DFT results

[HISS] N replacing O near the interface of an amorphous HfO2 layer on amorphous InGa3Zn2O8, 2.3 Å into the a-InGa3Zn2O8 from interface 1 (remark: one site in one model; a metastable level in HSE06; includes a wider rearrangement of the stack; the same calculation in HSE06 missed its lab check): (+2/+1) charge transition level above the VBM of amorphous InGa3Zn2O8 = 2.67 eV
[HISS] Ag_i near the a-Al2O3/a-InGa3Zn2O8 interface, depth 1.5 Å in amorphous InGa3Zn2O8 measured from interface 2, bonds to 4 O in the +3 charge state and to 3 O and 1 Zn in the +1 state (remark: one site in one model; a metastable level in HSE06; includes a wider rearrangement of the stack; the defect moves or rebonds away from this site; not converged with the cell's size): (+3/+1) charge transition level above the VBM of amorphous InGa3Zn2O8 = 1.20 eV